Simulation summary

Formula & Case & Functional & Remark & Preferred charge state for a Fermi level at the valence band top of amorphous InGaZn4O7 [e] & Stable charge state at the CBM of amorphous InGaZn4O7 [e] \\
\hline
O_i point defect near the interface of a-Al2O3 on a-InGaZn4O7 & 0.7 Å into the amorphous Al2O3 from interface 1, bonded to 1 Al + 3 Zn at charge +1, bonded to 1 Al + 1 Ga + 1 Zn at charge -2 & TASK & one site in one model; shallow levels aren't counted & -1 & -2 \\